First-principles data

LDA (VWN) run on In2SnGeTe4 [P2/m], Bi substituting for Te (next to 2 Ge, 3 In and 1 Sn), 12.5% Bi finished: density of states within about 0.4 eV of the Fermi level = 0.451 states/eV per atom
HSE06 run on Ag2HgGeS3Se [Cm] finished: volume = 24.1 Å³/atom
r2SCAN run on AlTaHf₂C₃ [No. 160], neutral aluminum vacancy, relative to the pure elements, supercell of 28 atoms finished: formation energy = 3.93 eV
HISS run on W₈TaZr₃ [No. 156] finished: calculated band gap = 0.00 eV